First-principles data

r²SCAN+SOC run on Hf3WAl8 (space group Cm), neutral Hf vacancy (V_Hf) (next to 12 Al and 4 Hf), supercell of 36 atoms finished: density of states within about 0.4 eV of the Fermi energy = 0.460 states/eV per atom
r²SCAN+SOC run on LaSc3Al8 (space group P3m1), substitutional Nb impurity at the Sc site (Nb_Sc) (next to 12 Al, 1 La and 3 Sc), 1-in-9 replacement finished: density of states within about 0.4 eV of the Fermi energy = 0.504 states/eV per atom
HSE06 run on D024 TiPt3 (space group P63/mmc), In substituting for Ti (site 1 of 2), 1 in 8 (remark: doubtful: the average over energy may be far from the value at the Fermi level itself, and can even change the other way) finished: density of states within about 0.4 eV of the Fermi energy = 0.323 states/eV per atom
PBEsol run on Pd2MnTe4 (space group I4_1/amd), substitutional As impurity at the Te site (As_Te), 1-in-16 replacement finished: density of states within about 0.4 eV of the Fermi energy = 0.640 states/eV per atom, spin polarization near the Fermi level = -12.29 %, total spin moment per cell = 9.851 Bohr magnetons, maximum atom-resolved spin moment = 3.026 Bohr magnetons
HSE06 run on La6CoTe2 (space group P31m), neutral Co-on-Te antisite, 27-atom cell (remark: doubtful: a missing or small moment may come from starting with too little spin, or none) finished: density of states within about 0.4 eV of the Fermi energy = 0.905 states/eV per atom
optB86b-vdW run on Ti4ZnAl11 (space group P4mm) finished: density of states within about 0.4 eV of the Fermi energy = 0.370 states/eV per atom
LDA run on Hf4SiN3 (space group P6_3/mmc), neutral C interstitial (C_i), supercell of 48 atoms finished: density of states within about 0.4 eV of the Fermi energy = 0.304 states/eV per atom
rev-vdW-DF2 run on BaPt2Sb2 (space group C2/m) finished: density of states within about 0.4 eV of the Fermi energy = 0.506 states/eV per atom
LDA run on Co6AgCu7 (space group Amm2) finished: density of states within about 0.4 eV of the Fermi energy = 0.850 states/eV per atom, spin polarization near the Fermi level = -50.51 %, maximum atom-resolved spin moment = 1.515 Bohr magnetons
PBEsol run on VNi14Si (space group P4/mmm), neutral Ni vacancy (Vac_Ni) (site 4 of 5), supercell of 32 atoms finished: density of states within about 0.4 eV of the Fermi energy = 1.401 states/eV per atom, spin polarization near the Fermi level = -27.01 %, total spin moment per cell = 6.675 Bohr magnetons, maximum atom-resolved spin moment = 0.494 Bohr magnetons
r²SCAN run on Mg4Au5Cu (space group P4/mmm) finished: density of states within about 0.4 eV of the Fermi energy = 0.259 states/eV per atom
r²SCAN+SOC run on Ge6Si5C (space group Pm), neutral antisite Si on the Ge sublattice (Si_Ge) (site 5 of 6), supercell of 72 atoms finished: density of states within about 0.4 eV of the Fermi energy = 0.052 states/eV per atom
r²SCAN run on Ti3IrRhIn3 (space group P3), substitutional Ru impurity at the Rh site (Ru_Rh), 1-in-6 replacement finished: density of states within about 0.4 eV of the Fermi energy = 0.485 states/eV per atom
PBEsol run on Ca2Zn4GeSi3 (space group C222), As substituting for Si (5-fold site), 1 in 9 finished: density of states within about 0.4 eV of the Fermi energy = 0.181 states/eV per atom
PBEsol run on LaYInGa (space group P4mm), neutral In-on-La antisite, 32-atom cell finished: density of states within about 0.4 eV of the Fermi energy = 0.627 states/eV per atom
PBEsol run on L12 MnNi3 (space group Pm-3m), substitutional W impurity at the Ni site (W_Ni), 1-in-24 replacement finished: density of states within about 0.4 eV of the Fermi energy = 1.043 states/eV per atom, spin polarization near the Fermi level = 12.38 %, maximum atom-resolved spin moment = 3.097 Bohr magnetons
r²SCAN run on Fe4CoPdNi2 (space group Pm) finished: density of states within about 0.4 eV of the Fermi energy = 0.594 states/eV per atom, spin polarization near the Fermi level = -55.25 %, maximum atom-resolved spin moment = 3.182 Bohr magnetons
PBEsol run on ScPtPdNi (space group Pmmm), neutral antisite Pt on the Sc sublattice (Pt_Sc), supercell of 32 atoms finished: density of states within about 0.4 eV of the Fermi energy = 0.931 states/eV per atom, spin polarization near the Fermi level = -11.37 %, total spin moment per cell = 2.09 Bohr magnetons, maximum atom-resolved spin moment = 0.199 Bohr magnetons
r²SCAN+SOC run on Hf3CuZn8 (space group Cm), neutral Zn vacancy (V_Zn) (site 2 of 4), supercell of 36 atoms finished: density of states within about 0.4 eV of the Fermi energy = 0.611 states/eV per atom
r²SCAN run on Sc6RuTe2 (space group P31m), substitutional Hf impurity at the Sc site (Hf_Sc) (11-fold site), 1-in-18 replacement finished: density of states within about 0.4 eV of the Fermi energy = 0.841 states/eV per atom
r²SCAN+D3(BJ)-ATM run on WTiMo2S8 (space group Pmm2), substitutional Sc impurity at the Mo site (Sc_Mo) (site 2 of 2), 1-in-4 replacement finished: density of states within about 0.4 eV of the Fermi energy = 0.249 states/eV per atom
PBEsol run on PtNi2Cu4 (space group R3m), substitutional Fe impurity at the Ni site (Fe_Ni) (site 1 of 2), x_Fe = 12.5% finished: density of states within about 0.4 eV of the Fermi energy = 0.731 states/eV per atom, maximum atom-resolved spin moment = 2.905 Bohr magnetons
r²SCAN run on Ta3Mo3C4 (space group P4mm) finished: density of states within about 0.4 eV of the Fermi energy = 0.499 states/eV per atom
r²SCAN+SOC run on Y2NiAl8 (space group P4/mmm), neutral Al vacancy (V_Al) (site 2 of 3), supercell of 33 atoms finished: density of states within about 0.4 eV of the Fermi energy = 0.308 states/eV per atom